DFT results

non-spin-polarized r2SCAN+rVV10//rev-vdW-DF2 in VASP run on reaction CH3CH2CH2* → CH3CHCH2* + H* on C54-TiSi2(131) (remark: the same calculation in rev-vdW-DF2 missed its lab check; these minima needn't be the lowest) finished: intrinsic forward barrier from the minimum immediately before the transition state = 0.390 eV, reverse Ea from the product-side minimum next to the TS = 0.149 eV
non-spin-polarized r2SCAN+rVV10//rev-vdW-DF2 in VASP run on reaction AlH(CH3)Cl* → AlH(CH3)* + Cl* on η2-CuAl(001) (remark: the same calculation in rev-vdW-DF2 missed its lab check; these minima needn't be the lowest) finished: intrinsic forward barrier from the minimum immediately before the transition state = 0.425 eV, reverse Ea from the product-side minimum next to the TS = 0.362 eV